First-principles data

Task: estimate the PBE result for MgS8Sc4Zn [F-43m] (remark: doubtful: it includes the strain energy of another functional's geometry).
Answer: alloy formation enthalpy from the Fd-3m parent compounds Sc2ZnS4 and Sc2MgS4 2.446 meV/atom